Computed values

The reaction O-H* + Hf(NMe2)4 → O-Hf(NMe2)3* + HNMe2 (Hf(NMe2)4 = tetrakis(dimethylamido)hafnium) at a full inhibitor layer of trimethoxy(propyl)silane (bound by Si(nPr)(OMe)3 + H* → SiC5H13O2* + CH4O; 2.8 per nm²), less one molecule per cell, on a-SiO2 with an OH site density of 4.1 sites/nm² (1.45 nm² cell) was studied in r²SCAN+rVV10 (remark: one patch of a glass that a learned potential made; the slab has a lower form), where its Bader partial charge on the reacting O atom in the transition-state structure equals -1.54 e, its Bader partial charge on the reacting H atom in the transition-state structure equals 0.56 e, its Bader partial charge on the reacting Hf atom in the transition-state structure equals 2.39 e and its Bader partial charge on the reacting N atom in the transition-state structure equals -1.26 e.